At the r²SCAN+rVV10 level, C8H14O6 in P21 shows a me* at 6° from [10−1] of 0.94 mₑ, an electron mass in a direction 24° away from the perpendicular to the b–c plane of 1.8 mₑ and a b-axis electron effective mass of 1.9 mₑ. According to r2SCAN, ZrPu3Rb2O12 in No. 8 has an electron effective mass in a direction tilted 22 degrees from the perpendicular to the ab plane of 3.0 mₑ, a b-axis electron effective mass of 8.6 mₑ and a me* at 2° from [10−1] of 27 mₑ. At the r²SCAN+rVV10 level, C12H10ClFN2O2 in P-1 shows an electron effective mass m* along a direction tilted 18° from the reciprocal axis b* of 3.7 mₑ, a me* at 11° from [10−1] of 6.0 mₑ and a me* at 14° from [111] of 31 mₑ. At the r2SCAN level, GaNaRb2O3 in No. 12 shows an electron effective mass in a direction tilted 9 degrees from the c axis of 0.41 mₑ and an effective mass of electrons in the plane perpendicular to that direction of 0.38 mₑ.